Simulation summary

HSE06, corrected for spin-orbit coupling predicts that HgCl₂ [Pnma] (remark: it relaxed far from the starting structure) has a formation energy per atom of -0.7 eV per atom. Measurements on it find a formation enthalpy of -224 kJ/mol, or -0.774 eV/atom (298 K).

DFT-HSE06 gives La₄Cu₆MnS₁₀ [P1̄] a formation energy per atom of -1.4 eV per atom.